According to r2SCAN+rVV10, the reaction ZnEt2 → ZnEt* + Et* (dissociative adsorption) on uncovered Nb(110) surface (1.23 nm² cell) has a transition-state interatomic distance of the Zn–C bond broken in the reaction of 2.35 Å and a lower limit of the transition-state imaginary frequency of 151 cm^-1.